DFT results

## BSe (boron monoselenide) [R-3m, #166], at 0.5 GPa
r2SCAN+D3(BJ) results
unit-cell parameter a: 3.247 Å
unit-cell parameter c: 20.95 Å
mass density: 4.678 g cm⁻³
average nearest-neighbor distance: 1.883 Å
min. B–1NN distance: 1.678 Å
longest B–neighbour distance in the first coordination sphere: 1.678 Å